First-principles data

When SiH4 adsorbed on fluorinated monoclinic HfO2(-111), with 18.3 F per nm² (coverage 0.76 per nm², intact) is calculated with RPA@PBEsol//r2SCAN+rVV10 (remark: not checked against measurements; the surface is metastable, as it has a lower form), the adsorption energy (negative if bound) is -0.22 eV.
When Zr(NMe2)4 adsorbed on hydroxylated monoclinic ZrO2(-111), with 4.5 bridging OH per nm² (coverage 0.75 per nm², intact) is calculated with RPBE-D3//r2SCAN+rVV10 (remark: not checked against measurements; a bond of the surface opens), the adsorption energy (negative if bound) is -2.48 eV.
When Si(nPr)(OMe)3 adsorbed on bare Ru(0001) (coverage 0.63 per nm², intact) is calculated with vdW-DF2 (remark: the same calculation in r2SCAN+rVV10 missed its lab check), the adsorption energy (negative if bound) is -1.09 eV.
We ran RPBE-D3//r2SCAN+rVV10 on HNMe2 adsorbed on bare amorphous InGaZnO4 (coverage 0.86 per nm², intact) (remark: not checked against measurements; one small patch, and a learned potential made the glass) and found that its adsorption energy (negative if bound) is -1.78 eV.
We ran ωB97M-V//r2SCAN+rVV10 on H2O2 on the fully Si–H terminated 4H-SiC(0001) surface (coverage 1.02 per nm², intact) (remark: not checked against measurements; at best metastable, as a reacted form is lower in r2SCAN+rVV10) and found that its adsorption energy (negative if bound) is -0.17 eV.
We ran r2SCAN+rVV10 on PH3 adsorbed on bare TiN(100) (coverage 0.86 per nm², intact) (remark: this method missed its lab check; the program warned about an electronic state) and found that its adsorption energy (negative if bound) is -0.68 eV.
We ran ωB97M-V//r2SCAN+rVV10 on acetic acid adsorbed on Si0.5Ge0.5(100)-(2×1), with one Cl on each dimer atom (coverage 0.82 per nm², intact) (remark: not checked against measurements; one random arrangement of the alloy) and found that its adsorption energy (negative if bound) is -0.54 eV.
We ran optB88-vdW//rev-vdW-DF2 on HF on Ni-terminated δ-Ni2Si(100), indexed with b < a < c (remark: the same calculation in rev-vdW-DF2 missed its lab check) and found that its adsorption energy (negative if bound) is -0.30 eV.
We ran r2SCAN+rVV10 in VASP on GaMe2Cl adsorbed on α-cristobalite SiO2(101) with 4.9 single silanols per nm² (coverage 0.61 per nm², intact) (remark: this method missed its lab check; counts from the monomer, though the vapour can be largely dimers) and found that its adsorption energy (negative if bound) is -1.14 eV.
We ran HSE06-D3//r2SCAN+rVV10 on Cl2 adsorbed on the hydroxylated α-Al2O3 (0001) surface (15.3 bridging OH nm⁻²) (coverage 0.73 per nm², intact) (remark: not checked against measurements) and found that its adsorption energy (negative if bound) is -0.53 eV.
When TiCl4 adsorbed on bare Al(111) (coverage 0.91 per nm², intact) is calculated with RPA@PBEsol//r2SCAN+rVV10 (remark: not checked against measurements), the adsorption energy (negative if bound) is -1.30 eV.
When Ru(dmbd)(CO)3 adsorbed on Al-terminated RuAl(100) (dmbd: 2,3-dimethylbutadiene) is calculated with optB88-vdW//rev-vdW-DF2 (remark: the same calculation in rev-vdW-DF2 missed its lab check), the adsorption energy (negative if bound) is -1.44 eV and the formation energy (against Ru(s), CH4(g), H2O(g) and H2(g)) is 9.43 eV.
We ran RPBE//rev-vdW-DF2 on C6H6 adsorbed on Si-terminated C54-TiSi2(111) precovered with 18.4 Si per nm² (1.36 nm² cell) (remark: the same calculation in rev-vdW-DF2 missed its lab check on clean surfaces; the surface itself rearranges; the layer rearranges into a lower form than its reference; an adsorbed state may be short-lived; the layer is metastable) and found that its adsorption energy (negative if bound) is 0.42 eV.
When MoO2 on Mo(321) is calculated with optB88-vdW//rev-vdW-DF2 (remark: the same calculation in rev-vdW-DF2 missed its lab check), the adsorption energy (negative if bound) is -7.57 eV and the formation energy (against Mo(s), H2O(g) and H2(g)) is -3.59 eV.
When CH2NH on Rh(111) is calculated with rev-vdW-DF2 (remark: this method missed its lab check), the adsorption energy (negative if bound) is -1.72 eV and the formation energy (against CH4(g), NH3(g) and H2(g)) is 0.69 eV.
When BuOH adsorbed on bare θ-TaN(0001), ending in Ta (coverage 1.12 per nm², intact) is calculated with r2SCAN+rVV10 (remark: this method missed its lab check; the surface is metastable, as it has a lower form; at best metastable, as a reacted form is lower in r2SCAN+rVV10), the adsorption energy (negative if bound) is -1.40 eV.
We ran RPBE-D3//r2SCAN+rVV10 on GeH4 adsorbed on Si(110)-(1×1)-H with monolayer H termination of the top Si atoms (coverage 0.80 per nm², intact) (remark: not checked against measurements) and found that its adsorption energy (negative if bound) is -0.15 eV.
We ran optB88-vdW//rev-vdW-DF2 on SiO on Si-terminated TaSi2(10-12) (remark: the same calculation in rev-vdW-DF2 missed its lab check) and found that its adsorption energy (negative if bound) is -2.58 eV and its formation energy (against H2O(g), SiH4(g) and H2(g)) is -1.35 eV.
When W(CO)6(ads) on clean W(110) (coverage 0.88 per nm², intact) is calculated with r2SCAN+rVV10 (remark: this method missed its lab check; partly dissociated, with a bond stretched by over 18%; at best metastable, as a reacted form is lower in r2SCAN+rVV10), the adsorption energy (negative if bound) is -5.54 eV.
We ran HSE06-D3//r2SCAN+rVV10 on SiMe2Cl2 adsorbed on hydroxylated anatase TiO2(001), with 4.7 terminal OH per nm² (coverage 0.78 per nm², intact) (remark: not checked against measurements; the real surface's reconstruction is left out) and found that its adsorption energy (negative if bound) is -0.91 eV.
When atomic Cl adsorbed on Mo/Si-terminated tetragonal MoSi2(110) is calculated with rev-vdW-DF2 (remark: this method missed its lab check), the adsorption energy (negative if bound) is -3.73 eV and the formation energy (against HCl(g) and H2(g)) is -1.45 eV.
We ran HSE06-D3//r2SCAN+rVV10 on TiCl4 adsorbed on bare MgO(100) (coverage 0.71 per nm², intact) (remark: not checked against measurements; a bond of the surface opens) and found that its adsorption energy (negative if bound) is -2.85 eV.
We ran RPA+rSE@PBEsol//r2SCAN+rVV10 on SiCl4 on fluorinated β-Ga2O3(010) (2.9 terminal F and 8.7 bridging F per nm²) (coverage 0.73 per nm², intact) (remark: not checked against measurements; the surface is metastable, as it has a lower form; at best metastable, as a reacted form is lower in r2SCAN+rVV10) and found that its adsorption energy (negative if bound) is -0.66 eV.
We ran rev-vdW-DF2 on Cu(acac)2 adsorbed on Al-terminated θ-CuAl2(001) precovered with 2.7 CH3CH(CH2)CH3 per nm² (1.83 nm² cell, acac: acetylacetonate) (remark: this method missed its lab check on clean surfaces; the surface itself rearranges; it may split as it lands; the search may have missed a lower arrangement of the layer) and found that its adsorption energy (negative if bound) is -3.98 eV.